First-principles data

r²SCAN run on Al3Ag4 [I4mm] (remark: doubtful) finished: mean density of states in a window of roughly ±0.2 eV centred on E_F = 0.378 states/eV per atom
HSE06 run on Ir2SrO6 [P-31m], +0.75% uniaxial deformation along [0001] finished: mean density of states in a window of roughly ±0.2 eV centred on E_F = 0.108 states/eV per atom, spin polarisation in the vicinity of the Fermi level = -100 %, maximum spin magnetic moment on a single atom = 1.102 μB
HSE06 run on Cu3AsSe4 [I-42m], applied [100]–[001] shear of +3.6% finished: mean density of states in a window of roughly ±0.2 eV centred on E_F = 0.059 states/eV per atom
r²SCAN run on RuO2 [C2/m] finished: mean density of states in a window of roughly ±0.2 eV centred on E_F = 0.507 states/eV per atom, modulus of rigidity (Hill average) = 64.00 GPa, E_VRH = 172.8 GPa, Hill-averaged Poisson ratio = 0.350, aggregate compressional wave velocity V_P = 6.471 km s⁻¹, polycrystalline transverse sound velocity = 3.106 km s⁻¹
GGA-PBEsol run on L12 Pd3Ti, biaxially strained by -3% in the (111) plane, cell otherwise fixed finished: mean density of states in a window of roughly ±0.2 eV centred on E_F = 0.472 states/eV per atom, mean Fermi velocity ⟨v_F⟩ = 2.328 10⁵ m/s, strain energy E_s = 46.23 meV atom⁻¹, half-trace of the in-plane stress tensor (compression negative) = -18.35 GPa
WC run on HfCu [Pm-3m] finished: mean density of states in a window of roughly ±0.2 eV centred on E_F = 1.455 states/eV per atom, mean Fermi velocity ⟨v_F⟩ = 2.594 10⁵ m/s, maximum spin magnetic moment on a single atom = 0.000 μB, spin polarisation in the vicinity of the Fermi level = 8.59 %
r²SCAN run on AuCu3Sn4 [C2/m], -2.4% biaxial strain in the (100) plane finished: mean density of states in a window of roughly ±0.2 eV centred on E_F = 0.304 states/eV per atom, strain energy E_s = 13.17 meV atom⁻¹, half-trace of the in-plane stress tensor (compression negative) = -4.436 GPa
LDA run on TaOsAgO6 [P312], +1% biaxial strain in the (0001) plane finished: mean density of states in a window of roughly ±0.2 eV centred on E_F = 0.612 states/eV per atom, spin polarisation in the vicinity of the Fermi level = 3.65 %, maximum spin magnetic moment on a single atom = 0.527 μB
r²SCAN run on CuCoY4S2 [Amm2], biaxially strained by +3% in the (001) plane, cell otherwise fixed finished: mean density of states in a window of roughly ±0.2 eV centred on E_F = 0.642 states/eV per atom, strain energy E_s = 22.34 meV atom⁻¹, half-trace of the in-plane stress tensor (compression negative) = 5.351 GPa
HSE06 run on CmPt2 [Fd-3m], +0.5% uniaxial deformation along [111] finished: mean density of states in a window of roughly ±0.2 eV centred on E_F = 0.313 states/eV per atom, spin polarisation in the vicinity of the Fermi level = 27.61 %, maximum spin magnetic moment on a single atom = 6.933 μB
GGA-PBEsol run on FeSn2 [I4/mcm], -2.4% biaxial strain in the (001) plane, other dimensions held finished: mean density of states in a window of roughly ±0.2 eV centred on E_F = 0.531 states/eV per atom, spin polarisation in the vicinity of the Fermi level = -38.00 %, maximum spin magnetic moment on a single atom = 1.411 μB, strain energy E_s = 18.37 meV atom⁻¹, half-trace of the in-plane stress tensor (compression negative) = -7.082 GPa; vs observed: unstrained FeSn2 (C16 (CuAl2 type), I4/mcm): ordered moment 1.64 μB (for Fe, 5 K)
r²SCAN run on La2SbO2 [I4/mmm] finished: mean density of states in a window of roughly ±0.2 eV centred on E_F = 0.167 states/eV per atom
GGA-PBEsol run on Ti4Cr3 [I4/mmm] finished: mean density of states in a window of roughly ±0.2 eV centred on E_F = 1.586 states/eV per atom
optB88-vdW run on Zn4Ag3CuLi [Imm2], biaxially strained by +1.5% in the (010) plane, cell otherwise fixed finished: mean density of states in a window of roughly ±0.2 eV centred on E_F = 0.275 states/eV per atom
GGA-PBEsol run on Rh3Ti [Pm-3m], applied [110]–[001] shear of +1.8% finished: mean density of states in a window of roughly ±0.2 eV centred on E_F = 0.923 states/eV per atom, mean Fermi velocity ⟨v_F⟩ = 4.038 10⁵ m/s, strain energy E_s = 2.604 meV atom⁻¹, τ = 3.402 GPa
PBEsol+D3 run on CTe2 [Cmce], pressure: 3 GPa finished: mean density of states in a window of roughly ±0.2 eV centred on E_F = 0.117 states/eV per atom
LDA run on Ni5Sc [P6/mmm], applied [1-100]–[11-20] shear of +4.5% finished: mean density of states in a window of roughly ±0.2 eV centred on E_F = 1.002 states/eV per atom, spin polarisation in the vicinity of the Fermi level = -23.89 %, maximum spin magnetic moment on a single atom = 0.344 μB
r²SCAN+D4 run on B3N2As [Fmm2], lattice parameters set to B3N2P values finished: mean density of states in a window of roughly ±0.2 eV centred on E_F = 0.103 states/eV per atom
SCAN run on Al3Cu2NiHfSc2 [Amm2] finished: mean density of states in a window of roughly ±0.2 eV centred on E_F = 0.535 states/eV per atom
GGA-PBEsol run on ReRh3As4 [Pm], (001) biaxial strain, ε = -1% finished: mean density of states in a window of roughly ±0.2 eV centred on E_F = 0.518 states/eV per atom, strain energy E_s = 2.506 meV atom⁻¹, half-trace of the in-plane stress tensor (compression negative) = -2.728 GPa
vdW-DF2 run on W2MoTa [Fm-3m] finished: mean density of states in a window of roughly ±0.2 eV centred on E_F = 0.451 states/eV per atom, modulus of rigidity (Hill average) = 100.9 GPa, E_VRH = 264.8 GPa, elastic constant C11 = 390.5 GPa, elastic constant C12 = 157.2 GPa, elastic constant C44 = 91.58 GPa
LDA run on AgKCl3 [R-3c], (0001) biaxial strain, ε = -1.6% finished: mean density of states in a window of roughly ±0.2 eV centred on E_F = 0.268 states/eV per atom, strain energy E_s = 1.917 meV atom⁻¹, half-trace of the in-plane stress tensor (compression negative) = -0.813 GPa
LAK run on Ag2CuRu2 [I4/mmm] finished: mean density of states in a window of roughly ±0.2 eV centred on E_F = 0.694 states/eV per atom
r²SCAN run on GaNaTe2 [R-3m], lattice parameters set to NaScTe2 values (remark: doubtful) finished: mean density of states in a window of roughly ±0.2 eV centred on E_F = 0.245 states/eV per atom